Simulation summary

PET-OMat-S (machine-learned potential) predicts that Ni6In2N (Fm-3m, #225) has an atomic volume of 12.2 Å³ per atom.
PBEsol predicts that Mn3Mo (Immm, #71) has an atomic volume of 11.9 Å³ per atom.